Computed values

At the DFT-PBE level, Zn replacing Ge (site 3 of 3) in Ge1 Pd4 Si1 (#174) (1 of 6 replaced) shows a ΔE_sub of 0.36 eV. At the DFT-PBE level, Ga3 N2 P1 (#36) shows a formation enthalpy of -0.32 eV/atom. At the DFT (LDA) level, Hf1 Se2 Te2 Zr1 (#12) (remark: doubtful: it includes the strain energy of another functional's geometry) shows a formation enthalpy of -1.08 eV/atom. According to vdW-DF, a (001)-oriented surface of Ag1 O4 Sr2 (#139) (slab thickness = 6.2 Å) (remark: doubtful) has a specific surface energy of 0.81 J m-2.